Simulation summary

Compound; Symmetry; System; Method; Remark; Formation energy per atom [eV per atom]; measured
wurtzite zinc monoselenide; P63mc, #186; -; PET-MAD-S 1.6 (machine-learned potential); doubtful: it includes the strain energy of another functional's geometry; -0.87; ZnSe (F-43m): formation enthalpy -163 kJ/mol (298 K)
PdCd2; I4/mcm, #140; -; PBE; doubtful: it includes the strain energy of another functional's geometry; -0.26; -
GaB3N2P2; Pmm2, #25; -; rVV10; -; -0.10; -
Sr2HfGeO6; Fm-3m, #225; -; MACE-MPA-0+D3(BJ) (machine-learned potential); -; -3.11; -
barium ferroniobate; P4/mmm, #123; initial space group Amm2; PBEsol; -; -2.64; -
Fe2CoNi; R3m; -; PET-OMat-S (machine-learned potential); -; 0.05; -
antiperovskite Mn3PdN; Pm-3m; spins ferromagnetic; PBE; doubtful; -0.18; -
Sn2AsI; Pmc21, #26; -; rev-vdW-DF2; -; -0.18; -
TaWS3Te; P3m1, #156; -; PBE+D3(BJ); -; -0.77; -
SnSi4C5; R3m; -; revPBE+D3(BJ); doubtful: it includes the strain energy of another functional's geometry; -0.03; -
KGaF4; I4/mcm; -; PBEsol+D3(BJ); doubtful: it includes the strain energy of another functional's geometry; -2.58; -
Al5YN6; P4/mmm, #123; -; r2SCAN; -; -1.33; -
zinc germanium diarsenide; R3m, #160; -; LDA; -; -0.07; ZnGeAs2 (I-42d): formation enthalpy -73.2 kJ/mol
FeMo2; P-3m1, #164; P-3m1 chemical order, 67% hetero-pairs; r2SCAN+rVV10; doubtful: it includes the strain energy of another functional's geometry; 0.19; -
CrWN2; P-62m, #189; -; MACE-MPA-0 (machine-learned potential); -; -0.38; -
Ba3Y2O6; I4/mmm, #139; -; LDA; doubtful: it includes the strain energy of another functional's geometry; -3.32; -
Hf2TiMoSi4; Pmmm, #47; -; PET-OMAD-S (machine-learned potential); -; -0.43; -
In2Ga3AlAs6; P3m1, #156; -; PBEsol; -; -0.26; -
MgB2C2; Pnnm; -; MACE-MPA-0 (machine-learned potential); -; -0.20; -
GeScSbS4; R3m, #160; -; rVV10; -; -0.95; -
GdZnPO; R-3m, #166; -; PBEsol; -; -1.92; -
Al3InO6; R3; -; PBE; -; -2.60; -
TaSiGe2; R3m, #160; -; LAK; doubtful: it includes the strain energy of another functional's geometry; 0.64; -
LiPbSi; P63/mmc, #194; -; r2SCAN; -; 0.13; -